Calculated properties

* ordered Ba0.5Sr0.25Ca0.25 (P4mm, #99), (110) face, thickness t = 13.5 Å: HSE06 calculated band gap 0.0 eV
* KLi2As (Pmmn, #59): PBEsol calculated band gap 0.7 eV
* ScPd2Ga (P63/mmc, #194): HSE06 calculated band gap 0.0 eV
* Sc4Ti2Zn7 (R3m, #160): HSE06 calculated band gap 0.0 eV
* Ru4Ir4Co, film, in (100) orientation,, thickness ≈ 8 Å, indices referred to the ordered cell, Rh substituted for the outermost Ir: LDA calculated band gap 0.0 eV
* rutile SnO2 (P42/mnm, #136): HSE06 calculated band gap 2.9 eV [expt.: band gap = 3.5 eV (rutile)]
* Y2NBi (P4/nmm, #129), (100) face, thickness t = 11.3 Å: r²SCAN+rVV10 calculated band gap 0.0 eV
* CsMnBr3 (P63/mmc): SOGGA (remark: not the ground state) calculated band gap 0.8 eV
* Zr2Nb9 (C2/m, #12): PBEsol calculated band gap 0.0 eV
* Rb2HfF6 (P-3m1, #164), (11-20) face, thickness t = 12.2 Å: N12-SX calculated band gap 8.0 eV
* Ca4AuZn (P4/mmm), (110) surface, 10.3 Å film: HSE06 calculated band gap 0.0 eV
* ordered In0.2Ga0.8P0.4Sb0.6 (R3m, #160), (11-20) face, thickness t = 8.4 Å: HSE06 calculated band gap 1.4 eV